Computed values

compound, symmetry, case, functional, remark, orientationally averaged effective hole mass (harmonic average) [m_e]
monoclinic PNO2F6, No. 12, ε_biax = -2% in the (001) plane, BLYP+D3(BJ), doubtful, 7.321
Pb4S3Te, C2/m, -, DFT-PBEsol, doubtful, 0.115
orthorhombic C4H4I2ZnN2, No. 74, external pressure of 3 GPa, r2SCAN+D3(BJ), -, 0.520
trigonal Sr3Al3Ge2TaO14, No. 150, in the unit cell of Sr3Ga3Ge2TaO14, DFT-PBEsol, doubtful, 2.881